With GGA-PBE, we obtain for cadmium aluminum oxide (Cd3Al2O6) (R3m) (remark: doubtful) a D(E) averaged from about 0.4 eV below to about 0.4 eV above E_F of 0.050 states/eV per atom.